With HSE06 on r2SCAN geometries, we obtain for an O atom (bonded to 4 In at 2.13 to 2.35 Å) (the higher in coupling of 2 such) in amorphous In2O3 (defect-free, quenched sample 1) (remark: such values missed their lab check; a learned potential made the glass; the sign means little, as η is near 1) a ¹⁷O C_Q of 3.09 MHz.
Calculations on an O atom (bonded to 1 In and 2 Ga; 2.72 Å from the defect) at interstitial H (charge -1; as H on metal; nearest metals Ga at 1.6 Å, Zn at 3.0 Å, In at 3.0 Å, Zn at 3.1 Å and Ga at 3.2 Å) in amorphous InGaZnO4 quenched at 270 K/ps with r2SCAN (remark: such values missed their lab check; a learned potential made the glass; usually not the lowest form at this charge; includes a lasting rearrangement of the glass) yield a ¹⁷O C_Q of 5.00 MHz and a quadrupole asymmetry parameter η of 0.29.
With LAK on r2SCAN geometries, we obtain for an O atom (bonded to 3 In and 1 Ga; 2.84 Å from the defect) at interstitial H (charge -1; as H on metal; nearest metals In at 1.7 Å, In at 2.1 Å, In at 3.1 Å, Ga at 3.2 Å and Ga at 3.4 Å) in In-Ga-Zn oxide (amorphous, 4:1:1 metal atomic ratio) (remark: such values missed their lab check; a learned potential made the glass; usually not the lowest form at this charge) a ¹⁷O C_Q of -2.26 MHz.
Calculations on an O atom (bonded to 1 Ga and 3 Zn; 2.95 Å from the defect) at interstitial H (charge -1; as H on metal; nearest metals Zn at 1.6 Å, In at 2.1 Å, Zn at 2.5 Å, Ga at 2.5 Å and Zn at 3.2 Å) in In-Ga-Zn oxide (amorphous, 2:1:2 metal atomic ratio) with HSE06 on r2SCAN geometries (remark: such values missed their lab check; a learned potential made the glass; usually not the lowest form at this charge; includes a lasting rearrangement of the glass) yield a ¹⁷O C_Q of -2.39 MHz.